DFT results

r2SCAN run on InSbO₄ (P2₁/c) finished: lattice thermal conductivity along the a axis at 300 K from the Boltzmann transport equation with r2SCAN = 20.32 W/m·K, phonon thermal conductivity along b at 300 K from r²SCAN Boltzmann transport calculations = 19.18 W/m·K, lattice thermal conductivity along the c axis at 300 K (BTE, r2SCAN) = 22.28 W/m·K, mean free path above which phonons carry half of the heat at 300 K (Boltzmann transport, r²SCAN) = 63.8 nm, isotope-pure κph at T = 300 K, averaged over directions (BTE, r2SCAN) = 21.48 W/m·K, proportion of heat-carrying phonon scattering due to four-phonon interactions in an r2SCAN BTE calculation at 300 K = 4.5 %
r2SCAN run on Cu₃Au₇ (C2/m) finished: volume per atom = 15.8 Å3/atom
HSE06 run on Ca₄CdSe₅ (R3m) finished: HSE06 BTE lattice thermal conductivity κL in the best-conducting direction at 300 K = 4.23 W/m·K
r²SCAN, quasi-harmonic to first order run on TaMo (Pm3̄m) finished: average linear CTE at 300 K (r2SCAN) = 5.8 10⁻⁶/K, r²SCAN mean coefficient of linear thermal expansion (CLTE) between 300 and 1000 K = 6.3 10⁻⁶/K, average Grüneisen parameter at 300 K (r2SCAN) = 1.74, (∂P/∂T)_V at 300 K (r2SCAN) = 4.15 MPa/K
r²SCAN+U with independent particles and HSE06's gap, at 589 nm run on inverse spinel NiFe2O4 (Imma), gap: HSE06, wavelength: 589, thickness: 500 finished: refractive index n at 589 nm (below the direct band gap) = 2.39, birefringence Δn at 589 nm for a photon energy below the direct gap = 0.095
r2SCAN run on Fe₃Ni (P6₃/mmc), (303̄1)-oriented surface (remark: perhaps lowered by a distortion) finished: surface energy = 2.26 J m-2
r2SCAN run on SrPt₆P₂ (Pa3̄) finished: magnetic moment = 0.00 Bohr magnetons per atom
r2SCAN run on Zr₂MoSi₂ (P4/mbm), (201)-oriented surface finished: work function Φ = 4.26 eV